r²SCAN gives Si₃Yb₅ (P6₃/mcm, No. 193) a ρλ product along the least favorable axis of 72.1 ×10⁻¹⁶ Ω m² and a transport spin polarisation of 51 %.
r²SCAN gives AgHf₈Pd₃ (P4/mmm, No. 123) a ρλ product along the least favorable axis of 36.1 ×10⁻¹⁶ Ω m².